GeO₆SnTa₂ (No. 5) by r2SCAN (remark: doubtful: the cell and its end members may not have kept one structure) → energy of mixing from SnTaO3 and GeTaO3 in the C2 structure -6.442 meV/atom